First-principles data

We ran DFT (LDA) on Ba2O5Zr2 (#123) and found that its Voigt–Reuss–Hill shear modulus is 78.79 GPa, its E_Hill is 196.4 GPa, its stiffness matrix element C11 is 335.9 GPa, its stiffness matrix element C12 is 101.2 GPa, its stiffness matrix element C13 is 62.62 GPa and its stiffness matrix element C33 is 146.1 GPa.